First-principles data

1. the Wulff shape of antipolar orthorhombic (Pbca) HfO2, long axis a, with water at a chemical potential of -1.5 eV from a free molecule's energy at 0 K, built from the faces (001), (010), (011), (100), (201), (210), (211): r²SCAN+rVV10 (remark: not checked against measurements) A_(210)/A_tot 10 %